Simulation summary

(10-10)-oriented NiAs-type SnCu surface, 7.1 Å film | DFT (PBEsol) | surface energy γ 0.99 J m⁻²
WMo3Se6Te2 (space group P3m1), neutral Te-on-Se antisite (site 3 of 6), 36-atom cell | rev-vdW-DF2 | mean outward NN displacement Δr around the defect 0.082 Å | largest atomic shift in the host crystal 0.089 Å
Pt3SSe5 (space group P3m1) | DFT-LDA | mean density of states in a window of roughly ±0.4 eV centred on E_F 0.248 states/eV per atom
MoSi3C4 (space group P3m1), neutral C vacancy (site 1 of 4), 32-atom cell | r2SCAN meta-GGA | mean outward NN displacement Δr around the defect -0.127 Å | largest atomic shift in the host crystal 0.194 Å
AgAlO2 (space group P63/mmc), Cl dopant on an O site, 1 in 16 | PW91 (remark: doubtful: it includes the strain energy of another functional's geometry) | substitutional energy 3.87 eV
WGeSi (space group Cmmm) | revPBE | mean density of states in a window of roughly ±0.2 eV centred on E_F 0.172 states/eV per atom
Ge5C (space group I-4m2) | DFT (PBE) | calculated electronic band gap 0.00 eV
Hf5VC2N4 (space group Cm) | HSE06 hybrid DFT | maximum local spin moment 1.702 Bohr magnetons
6H-GeC (space group P63mc), neutral native Ge interstitial, 36-atom cell, C-rich | PET-OMAD-S (machine-learned potential) | E_form 7.18 eV
ZrWC2, (11-20) slab, about 9 Å thick (on the ordered crystal's own axes), with Ti for the outermost W | DFT (PBEsol) | mean density of states in a window of roughly ±0.2 eV centred on E_F 0.380 states/eV per atom | spin polarization near the Fermi level 11.39 % | maximum local spin moment 0.035 Bohr magnetons
In2GaAlSeS5 (space group P1) | r2SCAN meta-GGA | atomic volume 20.5 Å³ per atom
(010)-oriented Ni4GeSi surface (space group Pmn21), 15.0 Å film | DFT (PBEsol) | surface energy γ 2.17 J m⁻²